At the r²SCAN+rVV10 level, an O atom (in Cl2MoO2; bonded to Mo, and to Ga of the surface) of reacted MoO2Cl2 (turned into Cl2FMoO2 (with F from the slab, on F and Ga)) on GaN(10-10), with one F on each top Ga and one H on each top N (coverage 1.01 per nm²) (remark: other products may be lower) shows a bond length O-Mo of 1.83 Å, a bond length O-Ga (to the surface) of 1.83 Å and a height above the adsorbate-free surface's top heavy atom of 0.1 Å.